DFT results

Calculations on the (011) facet of dinickel silicide (space group Pnma) (outer planes as cut: Ni2/Ni2/Si2/Si2 at depths of 0.0/0.9/1.0/1.9 Å, axes: 5.0 × 3.7 × 7.0 Å) with optB88-vdW//rev-vdW-DF2 (remark: not checked against measurements) yield an electron work function of 4.85 eV. Experimentally, Ni2Si (Pnma) has a work function of 4.94 eV.
Calculations on tetragonal HfO2 (P42/nmc) with cation sites 6.25% occupied by La and O sites 1.56% vacant for compensation and 1.56% vacant uncompensated (fully relaxed Hf30La2O62 supercell, one special quasi-random structure) with DFT (PBEsol) (remark: not checked against measurements; the tetragonal cell is distorted, and is tetragonal only on average) yield a calculated energy gap (counting any defect levels) of 1.42 eV.
With ωB97M(2)//PBE0-D3(BJ), we obtain for the gas-phase reaction AlEt3 + NH3 → AlEt2(NH2) + C2H6 (remark: not checked against measurements; the barrier from the reactants' complex may be much higher) a one-step barrier height in enthalpy at 298 K with respect to the free reactants of 15.9 kJ/mol.
Calculations on an unsupported 4-cation-layer (010) slab cleaved from ferroelectric o-HfO2 (Pca21) (polar c axis, 2 O replaced with F (2 F per O) on each face of a 26 Å² surface cell) with r2SCAN+rVV10 (remark: not checked against measurements; it may have no barrier to the lower form; only metastable) yield a mean bond length of F bound to 1 cation (at the face with the higher vacuum level) of 1.87 Å, a mean Bader charge of F bound to 1 cation (at the face with the higher vacuum level) of -0.63 e, a ⟨dM–F⟩ for μ_2-F at the higher-E_vac surface of 2.16 Å, an average Bader charge of F bonded to 2 cations at the surface with the higher vacuum level of -0.76 e, a ⟨dM–O⟩ for μ_4-O at the higher-E_vac surface of 2.17 Å and an average Bader charge of O bonded to 4 cations at the surface with the higher vacuum level of -1.33 e.
Calculations on Ge–Si bond cleavage in Ge(SiH3)(OH)2-SiH3 (a cluster model of SiGe) by HF2⁻ in aqueous solution (1 further explicit water, etchant at 1 mol/L, associative path) with ωB97M-V/SMD//B3LYP-D4 (remark: this method missed its lab check; with so few waters the separated reactants lie too high, so the etchant seems too reactive) yield a free energy of the pre-reaction complex with respect to the isolated reactants at 25 °C of 14.0 kJ/mol, a G_rel of the 1st TS (forming Ge–F bond, 25 °C, zero at separated reactants) of 49.8 kJ/mol, a relative free energy ΔG of the adduct IM1 at 25 °C (separated reactants taken as zero) of 33.8 kJ/mol, a ΔG of the second intermediate vs. separated reactants (bond broken, new group bound to the center, 25 °C) of 118.7 kJ/mol, a Gibbs free energy of TS3 (3 H transfers) relative to the separated reactants at 25 °C of 127.9 kJ/mol and a Gibbs free energy of the product complex relative to the separated reactants at 25 °C of -37.7 kJ/mol.
With transition-state theory on ωB97M(2)//PBE0-D3(BJ), we obtain for the gas-phase reaction Mo(NEt2)6 → Mo(NHEt)(NEt2)5 + C2H4 (remark: not checked against measurements; the program warned about an electronic state; a species has a lower, rearranged form) a common logarithm of the unimolecular rate coefficient in the high-pressure limit (s⁻¹), 200 °C of -16.7, a common logarithm of the unimolecular rate coefficient in the high-pressure limit (s⁻¹), 300 °C of -11.4 and a common logarithm of the unimolecular rate coefficient in the high-pressure limit (s⁻¹), 400 °C of -7.6.
With B3LYP-D4/C-PCM, we obtain for TS2 of Si-N scission by HF(aq) (silicon nitride modeled as the cluster Si(NH2)3-NHSiF3) (3 further explicit waters, etchant at 1 mol/L, associative path; at this point: 2 H transfers) a Si–N distance to the leaving group of 1.745 Å and an imaginary frequency magnitude of 827 cm-1.
Calculations on the gas-phase dissociative ionization e⁻ + CF3CH=CF2 → CF2=CH⁺ + CF3 + 2 e⁻ (parent molecule: 1,1,3,3,3-pentafluoropropene) with B2GP-PLYP-D3(BJ)//ωB97X-D3(BJ) (remark: this method's mean absolute error is over its lab check's limit; a ground state's spin is unsure) yield a thermochemical threshold at 0 K of 14.87 eV.
With harmonic transition-state theory on optB88-vdW//rev-vdW-DF2, we obtain for SiH3N(CH3)2(ads) → SiH2N(CH3)2(ads) + H(ads) on HfSi(210) (Si termination, b < c < a setting) (remark: the same calculation in rev-vdW-DF2 missed its lab check on barriers) a log10(kf/s⁻¹) at 200 °C of 12.6, a log10(kf/s⁻¹) at 300 °C of 12.7, a log10(kf/s⁻¹) at 400 °C of 12.8, a log10 of the site-normalized backward rate constant in s⁻¹ at unit coverages, 300 °C of 10.8 and a log10 of the reaction probability per incident gas molecule at 300 °C of 0.0.
With HSE06 (relaxed in HSE06), we obtain for hydrogen–vacancy complex (one H in V_O) in amorphous InGaZnO4 quenched at a rate of 270 K ps⁻¹ (remark: a learned potential made the glass; not checked against measurements; leaves out levels buried in the valence band; some of its traps are shallow in r2SCAN, and may ionise in a larger cell) a standard deviation among sites of the filled Kohn-Sham defect level, charge state -1 of 0.38 eV.
With HSE06 hybrid DFT, we obtain for the (O_As + Cu_Ga) complex in zinc-blende gallium arsenide (space group F-43m) (most stable geometry for each charge state) a lowest principal value of the force dipole tensor at defect charge q = 0 (positive when it dilates the crystal) of -16.0 eV, a P2 (q = 0), elastic dipole tensor eigenvalue with P1 ≤ P2 ≤ P3 (positive for expansion) of -9.5 eV and a largest principal value of the elastic dipole tensor in charge state 0 (positive for lattice expansion) of -1.1 eV.
With r2SCAN+rVV10, we obtain for the etch step (*N)2(*NH)SiF + HF(g) + HF(g) → (*N)(*NH)SiF2 + *NH + HF(g) (HF breaking the Si-N back bond (to *N), with a second HF as the proton's relay) on β-Si3N4(0001) with a NH2 coverage of 6.0 nm⁻² and a NH coverage of 6.0 nm⁻² (A = 1.50 nm² per surface cell) a d(Si–F) of the new bond in the product of 1.60 Å and a d(N–H) of the new bond in the product of 1.01 Å.
With rev-vdW-DF2, we obtain for SiCl3 on Si-terminated CoSi2(111) (remark: this method missed its lab check) an E_f [HCl(g)/SiH4(g)/H2(g) reference] of -3.48 eV.
Calculations on a Nb_i center in c-silicon (charge +2, spin 3/2, about Td symmetry, nucleus: Si with 4 Si at 2.35 to 2.36 Å, 4.54 Å from the atom with the most spin, mean of 12 alike) with HSE06 hybrid DFT (remark: sensitive to the k-mesh) yield a site spin magnetisation (Voronoi-cell integration) of 0.006 electrons, a Np↑ − Np↓ in the atom's PAW sphere of -0.002 electrons and an integrated d spin density inside the atomic PAW sphere of 0.002 electrons.
With r2SCAN+rVV10 on rescaled rev-vdW-DF2 geometries, we obtain for the W(110) slab with a single Ti-for-W substitution at 4.4 Å depth (remark: the same calculation in rev-vdW-DF2 missed its lab check on pure metals) a Ti-for-W substitution energy vs. solid titanium and tungsten of -0.85 eV.
With HSE06 hybrid DFT, we obtain for a near-interface Si dangling bond with three Si back-bonds at HfSiO4/Si(001) (0.6 Å into the Si from interface 1, the upper (001) face of Si against HfSiO4, total charge 0, reaction: Si• + HF → Si-F + H) (remark: one path at one site in one model; the released atom ends up bonded, not free; more than one step, with one saddle converged; not checked against measurements) a ΔE‡ (forward) of 1.25 eV and an ETS − EFS of 0.44 eV.